Computed values

Task: estimate the PBEsol ΔSCF on r²SCAN+rVV10 geometries result for a Si atom (bonded to 3 Cl and Si) of intact adsorbed Si2Cl6 on Ru(0001), with a quarter layer of O in hcp hollows (2×2) (coverage 0.99 per nm²) (remark: not checked against measurements; at best metastable, as a reacted form is lower).
Answer: work-function-corrected Si 2p3/2 BE shift (adsorbate-free surface Φ added) relative to Si bonded to 3 Cl and Si in gas-phase Si2Cl6 -2.21 eV